Calculated properties

Mn2CrTiS6 (space group R3) / PBEsol+DMFT (remark: not the ground state) / maximum PM-phase persistent d-shell moment: 3.930 μB / max. instantaneous d moment: 4.054 μB
ZrV2S (space group Cmcm), with the lattice vectors of ZrTi2S / PBEsol+DMFT / maximum PM-phase persistent d-shell moment: 0.212 μB / max. instantaneous d moment: 1.905 μB / mass enhancement m*/m: 1.260
TiS (space group P-6m2) / PBEsol+DMFT / maximum PM-phase persistent d-shell moment: 0.041 μB / max. instantaneous d moment: 1.580 μB / mass enhancement m*/m: 1.198
WNbSi3C5 (space group P3m1) / PBEsol+DMFT / maximum PM-phase persistent d-shell moment: 0.039 μB / max. instantaneous d moment: 1.633 μB / mass enhancement m*/m: 1.026
Co4Ga3Sn (space group R-3m) / PBEsol+DMFT / maximum PM-phase persistent d-shell moment: 0.349 μB / max. instantaneous d moment: 1.381 μB / mass enhancement m*/m: 1.653
CoPt2Ni9 (space group P4/mmm), -1.6% uniaxial strain parallel to [100] / PBEsol+DMFT / maximum PM-phase persistent d-shell moment: 1.493 μB / max. instantaneous d moment: 1.832 μB
MnS (space group P63mc), on the lattice of MgS / PBEsol+DMFT / maximum PM-phase persistent d-shell moment: 4.796 μB / max. instantaneous d moment: 4.817 μB
TiVAs (space group P-62m) / PBEsol+DMFT / maximum PM-phase persistent d-shell moment: 0.795 μB / max. instantaneous d moment: 2.053 μB / mass enhancement m*/m: 1.630
Fe2B (space group I4/mcm), under biaxial strain of -1.2% in the (001) plane / PBEsol+DMFT / maximum PM-phase persistent d-shell moment: 0.789 μB / max. instantaneous d moment: 1.901 μB / mass enhancement m*/m: 1.988
Mg4FeSTe4 (space group I-4) / PBEsol+DMFT / maximum PM-phase persistent d-shell moment: 3.855 μB / max. instantaneous d moment: 3.879 μB
Fe4Pt4Ni (space group I4/mmm) / PBEsol+DMFT / maximum PM-phase persistent d-shell moment: 2.451 μB / max. instantaneous d moment: 2.738 μB
tetragonal BiFeO3, +1.5% uniaxial strain parallel to [100] / PBEsol+DMFT / maximum PM-phase persistent d-shell moment: 4.665 μB / max. instantaneous d moment: 4.695 μB
CoCu (space group R-3m), at 10 gigapascals / PBEsol+DMFT / maximum PM-phase persistent d-shell moment: 0.906 μB / max. instantaneous d moment: 1.613 μB / mass enhancement m*/m: 2.591
Ni9BiSb2O3 (space group P-3m1), +3.6% shear strain between [0001] and [1-100] / PBEsol+DMFT / maximum PM-phase persistent d-shell moment: 0.366 μB / max. instantaneous d moment: 1.043 μB / mass enhancement m*/m: 2.556
LiMgLa2Ru2Si4 (space group C222), +3% biaxial strain in the (001) plane, other dimensions held / PBEsol+DMFT / maximum PM-phase persistent d-shell moment: 0.197 μB / max. instantaneous d moment: 1.494 μB / mass enhancement m*/m: 1.116
Ni3In2Bi (space group P6/mmm), ordered, space group P6/mmm, 67% unlike pairs / PBEsol+DMFT / maximum PM-phase persistent d-shell moment: 0.063 μB / max. instantaneous d moment: 0.965 μB / mass enhancement m*/m: 1.285
Y2TiCu6 (space group P6/mmm) / PBEsol+DMFT / maximum PM-phase persistent d-shell moment: 0.499 μB / max. instantaneous d moment: 1.728 μB / mass enhancement m*/m: 1.174
PtNi4 (space group I4/m), +2.4% (001) biaxial strain, out-of-plane dimension fixed / PBEsol+DMFT / maximum PM-phase persistent d-shell moment: 0.362 μB / max. instantaneous d moment: 1.056 μB / mass enhancement m*/m: 2.197
Fe2Au5Si (space group Pbam), with the lattice vectors of Fe2Rh5Si / PBEsol+DMFT / maximum PM-phase persistent d-shell moment: 2.362 μB / max. instantaneous d moment: 2.568 μB
Cu2TiCl6 (space group R3) / PBEsol+DMFT / maximum PM-phase persistent d-shell moment: 0.000 μB / max. instantaneous d moment: 1.305 μB
Ca2Co3Zn (space group R-3m) / PBEsol+DMFT / maximum PM-phase persistent d-shell moment: 0.673 μB / max. instantaneous d moment: 1.471 μB / mass enhancement m*/m: 2.368
RbCrS2O8 (space group P-3), sheared by +1.2% between the [0001] and [1-100] axes / PBEsol+DMFT / maximum PM-phase persistent d-shell moment: 2.939 μB / max. instantaneous d moment: 3.072 μB
Co10NiPtAl4 (space group Imm2) / PBEsol+DMFT / maximum PM-phase persistent d-shell moment: 0.577 μB / max. instantaneous d moment: 1.522 μB / mass enhancement m*/m: 1.878
Co4Pt3Mn2 (space group C2/m), under biaxial strain of -2.4% in the (001) plane / PBEsol+DMFT / maximum PM-phase persistent d-shell moment: 3.163 μB / max. instantaneous d moment: 3.431 μB
NiPd2Fe (space group P4/mmm), under biaxial strain of +2% in the (001) plane / PBEsol+DMFT / maximum PM-phase persistent d-shell moment: 2.907 μB / max. instantaneous d moment: 3.029 μB
VPt4Ge3 (space group I4/mmm) / PBEsol+DMFT / maximum PM-phase persistent d-shell moment: 1.914 μB / max. instantaneous d moment: 2.472 μB
Ti3IrPdIn3 (space group P-6) / PBEsol+DMFT / maximum PM-phase persistent d-shell moment: 0.217 μB / max. instantaneous d moment: 1.631 μB / mass enhancement m*/m: 1.209
W2Ir3Co3 (space group P-6m2), -0.75% biaxial strain in the (11-20) plane / PBEsol+DMFT / maximum PM-phase persistent d-shell moment: 0.306 μB / max. instantaneous d moment: 1.486 μB / mass enhancement m*/m: 1.433
Cd2CrAl3O8 (space group R-3m), sheared by +3.38% between the [11-20] and [0001] axes / PBEsol+DMFT / maximum PM-phase persistent d-shell moment: 2.967 μB / max. instantaneous d moment: 3.098 μB
Fe4CoPd2Ni (space group I4/mmm) / PBEsol+DMFT / maximum PM-phase persistent d-shell moment: 2.382 μB / max. instantaneous d moment: 2.674 μB
Ta3Co7NiAl (space group P3m1) / PBEsol+DMFT / maximum PM-phase persistent d-shell moment: 0.368 μB / max. instantaneous d moment: 1.507 μB / mass enhancement m*/m: 1.509
CsScMnI6 (space group P312), under biaxial strain of +1.5% in the (0001) plane / PBEsol+DMFT / maximum PM-phase persistent d-shell moment: 4.849 μB / max. instantaneous d moment: 4.864 μB